First-principles data

With r²SCAN+rVV10, for the best-conducting or the mean polarisation, we obtain for ThY2Se4 (space group Cmmm, #65) an energy of the lowest plasmon for the best-conducting or the mean polarisation of 1.76 eV.